We ran r2SCAN on the (H_i–Mo_W) defect complex in 2H-tungsten diselenide (space group P63/mmc) (2H polytype, at the measured lattice, charge 0, C2v symmetry, local vibrational mode: the highest of 3) and found that its harmonic frequency shift on replacing the defect's hydrogen with deuterium is -386.0 cm-1 and its harmonic isotopic frequency ratio ω_H/ωD (D substituted for the H atom of the defect) is 1.410.

When C on O's site next to Ga on Zr's site in monoclinic ZrO2 (space group P21/c) (charge +3, at a 3-fold site of O, C1 symmetry, local vibrational mode: the 2nd highest of 3) is calculated with r2SCAN (remark: its lab check passed, but had no case like this), the change in harmonic wavenumber when the defect's carbon-12 atom is replaced by carbon-13 is -31.7 cm-1.

When the (O_i–Si_In) defect complex in bixbyite indium oxide (charge +1, C1 symmetry, local vibrational mode: the 4th highest of 5 found about its light atoms) is calculated with r2SCAN (remark: its lab check passed, but had no case like this), the isotopic shift Δν in the harmonic approximation (³⁰Si relative to ²⁸Si at the Si atom of the defect) is -4.1 cm-1, the harmonic ¹⁶O → ¹⁸O isotope shift for the defect O atom is -3.8 cm-1 and the harmonic isotopic shift on replacing ¹⁶O with ¹⁸O at a site 1.76 Å from the defect's Si is -11.7 cm-1.

We ran r2SCAN on the (N_i–N_i) defect complex in aluminum nitride (AlN) (charge 0, C1 symmetry, local vibrational mode: the 3rd highest of 3) and found that its change in harmonic vibrational wavenumber upon ¹⁵N labeling of both ¹⁴N atoms in the defect is -19.2 cm-1 and its harmonic isotopic shift on substituting ¹⁵N for ¹⁴N at a site 1.39 Å from the defect's N is -14.0 cm-1.